Computed values

monolayer MoTe2 on Y(10-10) by r2SCAN+rVV10 (remark: the sheet didn't stay whole) → unrelaxed interfacial cleavage energy 1.757 J/m², out-of-plane spacing between the 2D layer and the electrode 2.346 Å, contact work function 3.454 eV, change in vacuum level upon adsorption of the 2D material 0.949 eV
GaN channel with a Ta0.8Mg0.2O1.34N0.57 dielectric by r2SCAN with hybrid band edges (remark: a learned potential made the glass; this method failed a lab check: barrier for electrons) → electron injection barrier 0.698 eV
F-43m SiC(111)B on P63mc AlN(0001)A by r2SCAN+rVV10 → interfacial separation energy per unit area 7.05 J/m², closest approach of atoms across the junction 1.91 Å, interface dipole potential step 0.57 eV
Ca4Bi2O (001) [I4/mmm]/SrIn2O4 (001) [Pnma] stack by r2SCAN+rVV10 → work of separation (WoS) 1.03 J/m², d_min (film–substrate) 2.31 Å, interface dipole barrier 0.82 eV
Ge0.40625Si0.59375/Sn0.03125Si0.96875 (substrate: Ge(001)) by HSE06 + SOC → conduction-band offset (Sn0.03125Si0.96875 minus Ge0.40625Si0.59375) -0.265 eV, valence-band offset (Ge0.40625Si0.59375 minus Sn0.03125Si0.96875) 0.151 eV, computed band gap E_g of Ge0.40625Si0.59375 0.614 eV, computed band gap E_g of Sn0.03125Si0.96875 0.500 eV
boron replacing silicon at the interface between CoSi2(110) and Si(110), 0.8×10¹⁴ per cm² by r²SCAN (remark: another sort of site lies lower; the Fermi level reaches a band edge; an idealized interface; this method failed its lab check) → change in electron barrier height upon doping 0.22 eV
4H-SiC channel with a Ge0.6Mg0.4O1.6 dielectric by r2SCAN with hybrid band edges (remark: a learned potential made the glass; this method failed a lab check: barrier for electrons) → electron injection barrier 0.125 eV
Ta2GaC (0001) [P63/mmc]/CdS (111)A [F-43m] stack by r2SCAN+rVV10 (remark: this method failed a lab check: work of separation) → work of separation (WoS) 3.09 J/m²
CoPt (001) [P4/mmm]/BiFeO3 (11-20) [R3c] stack by r2SCAN+rVV10 (remark: this method failed a lab check: work of separation) → work of separation (WoS) 2.50 J/m²
Ir2Si (010) [Pnma]/CdZnTe2 (100) [P-4m2] [zincblende (110)] Schottky contact by r2SCAN+rVV10 with HSE06 band edges (remark: this method failed a lab check: a barrier's change between two metals on one substrate) → Schottky barrier to the conduction band 0.32 eV, Schottky barrier to the valence band 1.21 eV
In (101)/rhombohedral oxyfluoride-type YOF (0001) by r2SCAN+rVV10 → vertical distance across the interface 2.91 Å
Sn impurity on the Si site at the interface between C54-phase TiSi2(311) and Si(111), 1.3×10¹⁴ per cm² by r²SCAN (remark: the contact is strongly strained; an idealized interface; this method failed its lab check) → ΔE vs. main interface site (Si site, Si interior) 0.50 eV, energy for Si-site substitution in the sixth atomic plane of Si with respect to the main interfacial site 0.47 eV, energy at the substitutional site in the third Si atomic layer relative to the main interface site 0.30 eV, energy difference ΔE (substitutional site in the 2nd Si atomic plane minus main interfacial site) 0.04 eV, relative energy E_rel on a lattice site in the 1st atomic plane of Si (main interface site taken as zero) 0.00 eV, relative energy of a dopant substituting for Si in bulk C54 TiSi2 (main interface site = 0) 0.83 eV
Zr5Si3 (10-10) [P63/mcm]/YNiSb (110) [F-43m] Schottky contact by r2SCAN+rVV10 with HSE06 band edges (remark: this method failed a lab check: a barrier's change between two metals on one substrate) → Schottky barrier to the conduction band 0.23 eV, Schottky barrier to the valence band 0.17 eV
NiB on InGaP2(001) by r²SCAN → interface energy E_int 0.72 J/m²
TaNi2 (001) [I4/mmm]/CuSe2 (101) [Pnnm] stack by r2SCAN+rVV10 → work of separation (WoS) 3.12 J/m², d_min (film–substrate) 2.27 Å, work function difference (TaNi2 minus CuSe2) 0.02 eV
TlSe (110) [I4/mcm] on a Si (100) [Fd-3m] substrate by r2SCAN+rVV10 with HSE06 band edges → valence-band offset (TlSe minus Si) 0.35 eV, conduction-band offset (TlSe minus Si) -0.24 eV